## Zr4NS (space group I41md)
DFT (r2SCAN) results
average interband dielectric loss factor ε″ over the 800–2500 nm band: 26

## Sr2YCr3O8 (space group P4/mmm)
r2SCAN+U results
ΔEf: -2.8 eV atom⁻¹

## Ta13Mo3 (space group Amm2, No. 38)
DFT (r2SCAN) results
hyperbolic window width: 0.00 eV
average interband dielectric loss factor ε″ over the 800–2500 nm band: 24

## CaBi2O4 (space group R-3m, No. 166)
r2SCAN+rVV10 shifted to the HSE06 gap results
real part of the refractive index at 589 nm with the electric field perpendicular to c: 2.28
refractive index for 589 nm light polarised parallel to the c-axis: 2.16

## MnCu5Ga2 (space group P4/mmm, No. 123)
DFT (r2SCAN) results
remark: metallic, and in good metals electrons carry most of the heat
B/G ratio: 3.36
compressional wave velocity: 4.75 km s⁻¹
shear wave velocity: 2.19 km s⁻¹
average speed of sound: 2.47 km s⁻¹
ΘD: 316 K
theoretical minimum κL: 0.94 W/mK

## ErWB4 (space group Pbam, No. 55)
DFT (r2SCAN) results
energy separation ΔE to the next valence band: 0.00 eV

## Gd2Ni2In (space group Cmmm)
DFT (r2SCAN) results
absolute value of the nuclear quadrupole coupling constant of nickel: 21.3 MHz
Ni NQR frequency ν_NQR (highest line): 11.4 MHz
principal component of the electric field gradient at the indium site: -12.4 ×10²¹ V/m²
η of the EFG at In: 0.22
absolute value of the nuclear quadrupole coupling constant of indium: 231 MHz
In NQR frequency ν_NQR (highest line): 38.4 MHz

## Al6C3N2 (space group R-3m, No. 166)
hybrid DFT (HSE06) results
calculated VBM–CBM gap: 0.4 eV

## ordered Ba0.5Sr0.5Al2 (space group F-43m, No. 216)
DFT (r2SCAN) results
plasma frequency: 4.83 eV
root-mean-square Fermi velocity: 6.84 ×10⁵ m/s
ρλ: 14.9 ×10⁻¹⁶ Ω m²

## MoAl12 (space group Im-3, No. 204)
DFT (r2SCAN) results
real part of the dielectric constant at a wavelength of 633 nm: -12
ε″(633 nm): 50

## Ba2PdAu6Si (space group R-3m, No. 166)
DFT (r2SCAN) results
stiffness matrix element C11: 110 GPa
stiffness matrix element C12: 61.8 GPa
stiffness matrix element C13: 67.2 GPa
stiffness matrix element C33: 99.0 GPa
stiffness matrix element C44: 25.7 GPa
stiffness matrix element C14: -13.8 GPa

## CsK2MgBr5 (space group Immm, No. 71)
r2SCAN+rVV10 results
calculated direct band gap: 4.56 eV

## Y4Co3Ge8 (space group Pmm2)
DFT (r2SCAN) results
ΔEf: -0.6 eV atom⁻¹

## CsRb2CoCl5 (space group I4/mcm, No. 140)
r2SCAN+U+rVV10 results
electron effective mass for density of states calculations: 21 m0
effective conduction band density of states (300 K): 2.5e+21 per cm³
energy separation to the next conduction band of the same spin: 0.04 eV
hole effective mass mh*: 7.8 m0
hole DOS mass mdh: 12 m0
effective density of states at the valence band edge at room temperature: 1e+21 per cm³

## Ta12Cr (space group R-3m)
DFT (r2SCAN) results
reflectance at a wavelength of 450 nm: 56 %
reflectance at a wavelength of 550 nm: 60 %
reflectance at a wavelength of 633 nm: 63 %
reflectance at a wavelength of 650 nm: 63 %

## Pu2P3N7 (space group P2_12_12, No. 18)
DFT (r2SCAN) results
electron mass parallel to the b-axis: 6.6 m0
electron effective mass along c: 11 m0
electron effective mass along a: 42 m0